[AMSET (r2SCAN's bands fitted to HSE06's, with spin-orbit coupling)] PdTaCu₃Te₄ in P-43m, No. 215, temperature: 300, bands: hse06, carriers: electrons, doping: 19: polar optical phonon scattering rate of electrons in the pure crystal at 300 K = 12.2 per ps, n-type Seebeck coefficient S (10¹⁹ cm⁻³, 300 K, AMSET) = -483 uV/K